First-principles data

Formula & Space group & Theory & Remark & Excess enthalpy over a mechanical mixture of Pmmm Sc$_{4}$BiS$_{3}$ and Pmmm Sc$_{4}$BiTe$_{3}$ [meV atom⁻¹] \\
\hline
Sc$_{4}$BiTe$_{2}$S & Pmmm & r2SCAN & doubtful: the cell and its end members may not have kept one structure & 35.05 \\